DFT results

The (001) surface of PdSbF6 (space group Fm-3m) (4.2 Å film) was studied in WC (remark: doubtful: this method may have relaxed the cell to another structure than the given one), where its γ$_{surf}$ equals 0.2 J/m².
Within r²SCAN, SnGeSi4 (space group P-3m1) is found to have a DOS near E$_F$ (about ±0.4 eV) of 0.086 states/eV per atom.
Within HSE06, GdAgSi (gadolinium silver silicide) (space group No. 189) is found to have a theoretical band-gap energy of 0.0 eV.
the Mg-Cu compound MgCu$_5$ (space group No. 12) was studied in WC (remark: doubtful: it includes the strain energy of another functional's geometry), where its enthalpy of formation equals 0.0 eV/atom.
Within LDA, Cd replacing In (CdIn) (site 7 of 7) in In$_7$AsSb$_6$ (space group No. 8) (1 out of 21) (remark: doubtful: it includes the strain energy of another functional's geometry) is found to have a substitution energy of 0.6 eV.
N substituting for O (site 1 of 2) in Ba2SrO3 (space group Fddd) (1 in 12) was studied in r²SCAN (remark: doubtful: differences from other cells or methods may come from unequal k-meshes, smearings or other settings), where its largest atomic spin magnetic moment equals 0.836 μB.
The (001) surface of MnZrS$_3$ (manganese zirconium sulfide) (space group No. 11) (14.4 Å thick) was studied in LDA (remark: doubtful: it includes the strain energy of another functional's geometry), where its γ$_{surf}$ equals 0.7 J/m².
Within HSE06, the (110) surface of Zr2RuZn (space group P4/mmm) (6.9 Å film) (remark: doubtful: it includes the strain energy of another functional's geometry) is found to have a γ$_{surf}$ of 1.9 J/m².
the W-Ru-Ga compound WRu$_2$Ga (space group No. 123) was studied in PBEsol, where its theoretical band-gap energy equals 0.0 eV.
The (100) surface of CaNiO$_3$ (calcium nickel oxide) (space group No. 140) (5.0 Å thick) was studied in HSE06 (remark: doubtful), where its theoretical minimum direct band gap equals 0.593 eV.
AgIn$_2$AsSe$_2$ (space group No. 119) was studied in PET-OMAD-S (machine-learned potential), where its bulk modulus equals 52 GPa.
An isolated sheet of Sn$_3$Pt$_2$S$_{10}$ (tin platinum sulfide) (space group No. 12) (1-layer) was studied in HSE06+D3(BJ) (remark: doubtful: it includes the strain energy of another functional's geometry), where its enthalpy of formation equals -0.5 eV/atom.
Se replacing Cl (SeCl) in Ba$_2$AuO$_2$Cl (space group No. 166) (1 out of 7) was studied in PBEsol, where its substitution energy equals 2.8 eV.
The (110) surface of BaPdTe (barium palladium telluride) (space group No. 109) (11.4 Å thick) was studied in BEEF-vdW, where its EA equals 3.2 eV.
Within DSH, a neutral Cs vacancy (VCs) in CsLiMgS$_2$ (cesium lithium magnesium sulfide) (space group No. 12) (supercell of 30 atoms) is found to have a theoretical widest DOS gap near the Fermi level E$_F$ of 4.177 eV, a net spin magnetic moment per cell of 1 μB and a largest atomic spin magnetic moment of 0.117 μB.
VFe8 (space group I4/mmm) was studied in r²SCAN (remark: doubtful), where its DOS near E$_F$ (about ±0.4 eV) equals 0.604 states/eV per atom, its spin polarisation of the electronic states near the Fermi level equals -39.34 % and its largest atomic spin magnetic moment equals 2.654 μB.